First-principles data

- the reaction H2O2* → 2 OH* on Mo(110) precovered with 10.7 O per nm², 1.12 nm² cell: harmonic transition-state theory on RPBE//rev-vdW-DF2 (remark: the layer has a lower arrangement that the search missed; any barrier to entering the layer is left out; no saddle, as the path falls straight to the products) log10 of the reactive uptake coefficient at 300 °C, excluding site blocking by the layer -3.5
- H₂O* → OH* + H* on Ru(10-15) precovered with 0.6 cymene nm⁻², 1.69 nm² cell, cymene: p-cymene: harmonic transition-state theory on RPBE//rev-vdW-DF2 (remark: the search may have missed a lower arrangement of the layer; any barrier to entering the layer is left out) log10 of the reactive uptake coefficient at 300 °C, excluding site blocking by the layer -7.0